DFT results

1. Pca2_1 Hf0.5Zr0.5O2 (100) slab in vacuum (6 cation layers), c as the polar axis, Hf layers alternating with Zr layers, each surface carrying 3 adsorbed H2O per 26 Å²: r²SCAN+rVV10 (remark: not checked against measurements) relative change in interlayer spacing from the bulk value for cation layers 1 and 2 (layer 1 at the positive face of the polarisation) 0.4 %, relative change in interlayer spacing from the bulk value for cation layers 2 and 3 (layer 1 at the positive face of the polarisation) 0.1 %, relative change in interlayer spacing from the bulk value for cation layers 3 and 4 (layer 1 at the positive face of the polarisation) 0.0 %, relative change in interlayer spacing from the bulk value for cation layers 4 and 5 (layer 1 at the positive face of the polarisation) 0.0 %, relative change in interlayer spacing from the bulk value for cation layers 5 and 6 (layer 1 at the positive face of the polarisation) 0.2 %
2. freestanding (010)-oriented antipolar Pbca HfO2 thin film with a thickness of 6 cation layers, clean surfaces, biaxial strain ε = +1.5%, indices of the 10.0 × 5.2 × 5.0 Å bulk cell: r²SCAN+rVV10 (remark: this method missed its lab check) relative change in interlayer spacing from the bulk value for cation layers 1 and 2 (layer 1 at the surface, mean of the two faces) -1.1 %, relative change in interlayer spacing from the bulk value for cation layers 2 and 3 (layer 1 at the surface, mean of the two faces) 2.9 %, relative change in interlayer spacing from the bulk value for cation layers 3 and 4 (layer 1 at the surface, mean of the two faces) -0.4 %
3. vacuum-separated ZrO2 (-101) slab containing 8 cation layers and constructed from the monoclinic structure (space group P21/c), 3 O adsorbed as peroxide per 35 Å² cell on each surface: r²SCAN+rVV10 (remark: not checked against measurements) relative change in interlayer spacing from the bulk value for cation layers 1 and 2 (layer 1 at the surface, mean of the two faces) 4.2 %, relative change in interlayer spacing from the bulk value for cation layers 2 and 3 (layer 1 at the surface, mean of the two faces) 0.9 %, relative change in interlayer spacing from the bulk value for cation layers 3 and 4 (layer 1 at the surface, mean of the two faces) 0.3 %, relative change in interlayer spacing from the bulk value for cation layers 4 and 5 (layer 1 at the surface, mean of the two faces) 0.5 %
4. (100)-cut slab of θ-Al2O3 (C2/m) with 6 cationic layers and vacuum on both sides, indexed on a 11.8 × 2.9 × 5.6 Å cell, 2×1 cell, with 2 × (O replaced by 2 F) on each face per 33 Å² cell: r²SCAN+rVV10 (remark: not checked against measurements) relative change in interlayer spacing from the bulk value for cation layers 1 and 2 (layer 1 at the surface, mean of the two faces) 0.9 %, relative change in interlayer spacing from the bulk value for cation layers 2 and 3 (layer 1 at the surface, mean of the two faces) -0.2 %, relative change in interlayer spacing from the bulk value for cation layers 3 and 4 (layer 1 at the surface, mean of the two faces) 0.0 %
5. a free-standing (001) film of 6 cation layers cut from anatase (I41/amd) TiO2, 2×2 cell, with 3 × (O replaced by NH) on each face per 57 Å² cell: r²SCAN+rVV10 (remark: not checked against measurements) relative change in interlayer spacing from the bulk value for cation layers 1 and 2 (layer 1 at the surface, mean of the two faces) -3.3 %, relative change in interlayer spacing from the bulk value for cation layers 2 and 3 (layer 1 at the surface, mean of the two faces) -0.2 %, relative change in interlayer spacing from the bulk value for cation layers 3 and 4 (layer 1 at the surface, mean of the two faces) 0.2 %